Task: estimate the HISS result for an O vacancy with 2 N in place of 2 O beside it near the interface of monoclinic HfO2(001) on amorphous SiO2 (0.7 Å from interface 1, on the monoclinic HfO2 side) (remark: one site in one model; a metastable level in HSE06; a nearby site is lower; a lower state of another sort isn't counted; the same calculation in HSE06 missed its lab check).
Answer: ε(+3/+2) − E_VBM (monoclinic HfO2) 1.65 eV and ε(+2/+1) − E_VBM (monoclinic HfO2) 2.79 eV